Simulation summary

compound & case & method & remark & initial-state Bader charge of Hf (no core hole) [e] & QTAIM charge of Hf in the presence of the core hole, including the hole's charge [e] & initial-state ΔBE(Hf 4f7/2) range across like atoms (max − min) [eV] \\
\hline
hydroxyl-covered monoclinic HfO₂(1̄11) with OH densities of 2.3 nm⁻² (terminal) and 2.3 nm⁻² (bridging) & surface Hf atom (bonded to 6 O, and to Cl of the adsorbate; 1.6 Å below the adsorbate-free surface's top heavy atom; one of 2 alike) beside intact adsorbed SOCl2, 0.76 nm⁻² coverage & r2SCAN on r2SCAN+rVV10 geometries & partly dissociated, with a bond stretched by over 18%; at best metastable, as a reacted form is lower & 2.61 & 2.74 & 0.11 \\